Hf2TiNbGe2 (P-4m2); DFT-r2SCAN; bulk modulus 152 GPa
MnVO4 (Cm); r2SCAN+U; net magnetic moment 0.0 μB per atom
orthorhombic Ge<sub>3</sub>N<sub>4</sub> (Imma); DFT-r2SCAN; density 6.52 g/cm³; energy above competing phases 147 meV/atom; cohesive energy 4.42 eV/atom [measured: Ge3N4 (rhombohedral, R-3): density = 5.25 g/cm³ (pycnometry)]
TiTa2AgZnSn2Ge (Pmm2); DFT-r2SCAN; density 10.26 g/cm³; energy above competing phases 297 meV/atom; cohesive energy 4.38 eV/atom; states at Fermi level 0.43 per eV per atom
triclinic MnInO(AsO<sub>4</sub>) (P-1); r2SCAN+U+rVV10; calculated least direct gap 1.32 eV
rhombohedral Li<sub>2</sub>WTcO<sub>6</sub> (R3); r2SCAN+U; calculated least direct gap 1.40 eV
monoclinic IrO(NO<sub>3</sub>)<sub>2</sub> (C2/c); r2SCAN+rVV10; formation energy -0.4 eV per atom
Ga2RuO5 (P-1); DFT-r2SCAN; largest atomic moment 1.13 μB; magnetisation 0.00 T; lead of parallel spins over the best other order -24.7 meV per magnetic atom
monoclinic NaFe<sub>4</sub>In<sub>2</sub>SbO<sub>12</sub> (P2<sub>1</sub>/c); r2SCAN+U; bulk modulus 169 GPa
Ag11Mg11Fe3AlO3F39 (P1); DFT-r2SCAN (remark: the magnetic order is undecided); net magnetic moment 0.1 μB per atom
low-temperature phase MnBi (P6<sub>3</sub>/mmc); DFT-r2SCAN; bulk modulus 50 GPa
monoclinic RuWO<sub>4</sub>N (C2/c); r2SCAN+rVV10; density 7.87 g/cm³; energy above competing phases 59 meV/atom; cohesive energy 6.01 eV/atom
tetragonal Ni<sub>2</sub>Pd<sub>9</sub>CdTe<sub>2</sub> (P4/mmm); DFT-r2SCAN; density 10.27 g/cm³; energy above competing phases 48 meV/atom; cohesive energy 3.92 eV/atom; states at Fermi level 0.33 per eV per atom
BiPtS3 (C2/m); r2SCAN+rVV10; volume 24 Å³ per atom
NiPd11Tl4H3 (P4mm); r2SCAN+DMFT at 600 K with a fixed double counting; magnetic ions' share of the states at the poorer edge of the gap by DMFT, taken as 0 if there is no gap or a wide band sets it 0.00 %
tetragonal CaMn<sub>4</sub>Al<sub>8</sub> (I4/mmm); DFT-r2SCAN; formation energy -0.3 eV per atom
Fe6Ni2N (P4/mmm); DFT-r2SCAN; density 7.62 g/cm³; energy above competing phases 125 meV/atom; cohesive energy 4.64 eV/atom; states at Fermi level 0.66 per eV per atom
tetragonal ordered CdSn<sub>0.5</sub>Si<sub>0.5</sub>P<sub>2</sub> (I-4); DFT-r2SCAN; bulk modulus 73 GPa
C15b YMgNi<sub>4</sub>; DFT-r2SCAN; volume 14 Å³ per atom
monoclinic ordered Ta<sub>0.5</sub>Nb<sub>0.5</sub>SiN<sub>3</sub> (P2<sub>1</sub>/c); DFT-r2SCAN; density 5.81 g/cm³; energy above competing phases 49 meV/atom; cohesive energy 6.42 eV/atom
SnHgLu6O12 (R3); DFT-HSE06; calculated band gap 3.9 eV
orthorhombic Cd<sub>3</sub>Be<sub>2</sub>O<sub>5</sub> (Pca2<sub>1</sub>); DFT-r2SCAN; volume 11 Å³ per atom
cubic FeBe<sub>3</sub>H<sub>4</sub> (310) (P-43m), non-spin-polarized; DFT-PBEsol (remark: perhaps lowered by a distortion); surface energy 1.1 J/m²
orthorhombic K<sub>2</sub>TiO<sub>3</sub> (Cmcm); r2SCAN+rVV10; formation energy -2.7 eV per atom [measured: formation enthalpy = -1610 kJ/mol, or -2.781 eV/atom]